{"compound": "B20 PtAl", "space_group": "P213", "method": "TPSS", "volume per atom [A^3/atom]": 15}
{"compound": "BaVP2O8", "space_group": "C2/c", "method": "r²SCAN", "net magnetization [μ_B/atom]": 0.1}
{"compound": "orthorhombic calcium strontium zirconium oxide CaSrZr2O6", "space_group": "Amm2, no. 38", "method": "MACE-MPA-0+D3(BJ) (machine-learned potential)", "volume per atom [A^3/atom]": 15}
{"compound": "monoclinic MgYGaSnN4", "space_group": "Pm, no. 6", "method": "r²SCAN", "direction-averaged hole mass mh (harmonic mean) [m₀]": 2.380, "GH [GPa]": 48.59, "modulus of elasticity (Hill average) [GPa]": 130.0}